Simulation summary

At the TASK level, an interstitial H atom near the interface of SiO2 with GaN(1-100) (4.6 Å into the amorphous SiO2 from interface 1, bonded to 1 O at charge +1, bonded to 1 Si at charge -1) (remark: one site in one model; its depth differs with its charge; the same calculation in HSE06 missed its lab check) shows a Fermi level position above the GaN VBM where the stable charge state changes between +1 and -1 of 2.99 eV.

At the r²SCAN level, an O vacancy with added 2 H near the interface of Al2O3 on GaN(0001) (4.8 Å into the amorphous Al2O3 from interface 1, the Ga face, (0001), of GaN against Al2O3) (remark: one site in one model; one charge is only metastable; the passivant doesn't stay bonded at the defect; the same calculation in HSE06 missed its lab check) shows a Fermi level position above the GaN VBM where the stable charge state changes between +3 and +2 of -1.22 eV.